HSE06 on r²SCAN geometries run on amorphous-phase Ga2O3, O atom (bonded to 3 Ga; 2.65 Å from the defect) (the lower in coupling of 2 such) at an O vacancy holding one H (charge +1; as H on metal; the missing O was bonded to 3 Ga; nearest metals Ga at 1.9 Å, Ga at 1.9 Å, Ga at 2.2 Å, Ga at 3.2 Å and Ga at 3.4 Å) (remark: such values missed their lab check; a learned potential made the glass; the sign means little, as η is near 1) finished: C_Q(¹⁷O) = -4.69 MHz
rev-vdW-DF2 run on (-111) facet of monoclinic HfO2 hydroxylated to 2.3 terminal and 2.3 bridging OH sites per nm², band of the scissor of CH2 bonded to two C (mixed with the antisymmetric deformation of CH3 bonded to C; one mode per cell) at the reacting site after the step O-H* + Si(nPr)Cl3 → O-Si(nPr)Cl2* + HCl, simulation cell of 1.3 nm² (remark: not checked against measurements; the product may have lower forms) finished: IIR per cell (E ⊥ surface) = 0.3 km/mol
r2SCAN meta-GGA run on MoP in P-6m2, #187, cadmium diffusion via vacancies, replacing phosphorus, with a phosphorus-site vacancy as its partner (remark: not checked against measurements) finished: impurity–vacancy binding energy (positive if attractive) = 0.07 eV
RPBE at r²SCAN's lattice run on wurtzite AlN in P63mc, interstitial N, charge +3, Cs symmetry, local vibrational mode: the only one, mainly a stretch of N-N finished: ω_harm = 2009 1/cm
r2SCAN meta-GGA run on 2H-MoS2 in P6_3/mmc, #194, oxygen–oxygen complex (O_{S}–O_{S}), 2H polytype, at the measured lattice, charge 0, D3h symmetry, local vibrational mode: the 4th highest of 4, mostly of atoms other than the defect's O and O, in a phonon gap finished: squared amplitude of the normalized mass-weighted eigenvector on a Mo atom 2.06 Å from the defect O, largest of 3 such values = 0.22, mode KE fraction on one Mo at 2.06 Å from defect O (2nd highest of 3 values) = 0.21, fraction of the mode's kinetic energy on a Mo atom 2.06 Å from the defect's O atom (3rd largest fraction among 3 such atoms) = 0.20
DFT (PBEsol) run on amorphous SiO2 with a surface OH density of 4.1 nm⁻², band of the O-H stretch of weakly hydrogen-bonded OH bonded to Si (one mode per cell) at the reacting site after the step O-H* + (O)2Hf(C5H5)(NMe2)* → (O)3Hf(C5H5)* + HNMe2 (earlier: HfCp(NMe2)3 binds at O-H and loses NMe2 as HNMe2, then the grafted group loses NMe2 as HNMe2 to another O-H), simulation cell of 1.5 nm² (remark: not checked against measurements; one small patch, and a learned potential made the glass; the product may have lower forms) finished: IIR per cell (E ⊥ surface) = 8.6 km/mol
r2SCAN meta-GGA run on zinc-blende InP in F-43m, N on P's site next to Si on In's site, charge +1, atom: Si with 1 N at 1.79 Å and 3 P at 2.34 Å, part of the defect finished: Si Bader charge q (ground state) = 2.10 e
PBEsol on r²SCAN geometries run on Sb atom occupying an Ti site in amorphous Ti47N33O20, mean across local environments, one per site (remark: not checked against measurements; a learned potential made the glass; some hops don't start from their lowest state; sites were chosen for an easy hop of the host's atom) finished: hopping barrier to a neighbouring vacant Ti site = 0.25 eV
PBEsol on HSE06 geometries run on bixbyite In2O3 in Ia-3, N on O's site, charge +2, spin 1/2, about C1 symmetry finished: total spin-up minus spin-down population of the In atoms = 0.02 electrons, total spin-up minus spin-down population of the N atoms = 0.57 electrons, total spin-up minus spin-down population of the O atoms = 0.40 electrons
DD-PBE0 on HSE06 geometries run on GaN, beryllium–lithium complex (Be_{i}–Li_{Ga}), charge +1, spin 1/2, about Cs symmetry, nucleus: Be with 3 N at 1.62 to 1.75 Å and 1 Li at 1.93 Å, part of the defect, 3.0 Å from the atom with the most spin finished: isotropic hyperfine coupling constant for ⁹Be = 0.22 MHz, axial component b of the beryllium-9 hyperfine tensor (A∥ = A_iso + 2b) = -0.29 MHz, ⁹Be quadrupole coupling constant = 2.16 MHz, atomic spin population (Voronoi partitioning) = -0.003 electrons
HISS run on Si, oxygen–sulfur complex (O_{i}–S_{Si}), total magnetic moment 1 μB for q = +1 and 0 μB for q = 0, metastable configuration at q = 0 finished: total mass-weighted distortion ΔQ (+1/0) = 0.90 amu^½ Å, largest single-atom relaxation between charge states +1 and 0 = 0.08 Å
r2SCAN meta-GGA run on magnesium- and zirconium-codoped wurtzite AlN, with 16.7% and 16.7% of cation sites occupied, respectively, (0001) film under -3% biaxial strain, one quasirandom Al32Mg8Zr8N48 supercell, lowest of the unconstrained polarization-reversal paths found, 48 f.u. reversed (remark: not checked against measurements) finished: transition-state energy for polarization switching, relative to the initial polar state = 65.2 meV per formula unit
LAK with a full core hole on r²SCAN geometries run on amorphous phase of In-Ga-Zn-O with 3:1:2 cation stoichiometry, O atom (neighbours Ga at 1.87 Å (which has 4 O), Zn at 1.99 Å (4 O), Zn at 2.14 Å (4 O), Ga at 2.14 Å (5 O)), defect-free, melt-quenched sample 5, broadened by 1 eV, energy scale aligned to the experimental peak of ZnO (remark: such values missed their lab check; a learned potential made the glass) finished: O K-edge absorption onset at a cross section of 0.25 Mb = 532.58 eV, centre of gravity of the oxygen K-edge X-ray absorption spectrum over 528–548 eV = 538.27 eV, position of the 1st of 4 absorption peaks at the O K edge = 534.8 eV, absorption peak position E_peak at the O K edge (peak 2 of 4) = 537.4 eV, O K-edge photoabsorption peak location (no. 3 of 4) = 542.3 eV, O K-edge XAS peak position (4th of 4 peaks) = 546.2 eV
r²SCAN+rVV10 run on adsorbed Pd cluster of size n = 2 on Ir(111), lowest total energy among the structures sampled, no cluster-surface reaction (remark: this method missed its lab check) finished: binding energy per atom relative to isolated adatoms (positive = bound) = 0.09 eV, dissociation energy for loss of one atom as an isolated adatom = 0.18 eV, Eb/n relative to isolated gas-phase atoms (positive = bound) = 4.10 eV
RPBE on rescaled rev-vdW-DF2 geometries run on fluorine diffusion from below toward the Cu(111) surface, adsorbate density 5.9 F nm⁻² (3/cell), subsurface-to-surface path of the weakest-bound atom between its lowest-energy sites, initial depth up to 2.15 Å, remaining adsorbates on the surface (remark: not checked against measurements; a host atom moved far off its site; metastable, as a structure with another adatom moved lies lower; a lower route may have been missed; the saddle leads to a state with another adatom moved) finished: energy barrier for the entire pathway, neglecting zero-point vibrational energy = 0.05 eV
r²SCAN+rVV10 run on β-Si3N4(0001) terminated with 6.0 NH2 and 6.0 NH groups per nm², reaction N-Si(SiCl3)Cl2* + NH2 → N-Si(SiCl3)Cl(NH2)* + Cl (ligand's substitution by a radical; following N-H* + Si2Cl6 → N-Si(SiCl3)Cl2* + HCl; the grafted Si is bonded to one NH of the surface; SiCl3 = trichlorosilyl), simulation cell of area 1.50 nm² finished: highest occupied orbital energy E_HOMO of the unreacted slab (vacuum level at zero) = -4.96 eV, lowest unoccupied energy level of the starting slab with respect to vacuum = -1.58 eV, out-of-plane dipole moment change per cell from the starting surface to the transition state (outward positive) = -0.13 e Å, net Hirshfeld charge on the reacting Si centre at the saddle point = 0.33 e